Calculated properties

crystal	symmetry	theory	result
Cs2HgI4	P21/m	HSE06	theoretical min. direct gap 2.83 eV
HBO₂	Cc	HSE06	theoretical min. direct gap 9.52 eV
TiTa2O7	Cm	HSE06	theoretical min. direct gap 4.11 eV
NaAsF6	R-3	HSE06	theoretical min. direct gap 8.31 eV; volumetric mass density 2.83 g cm⁻³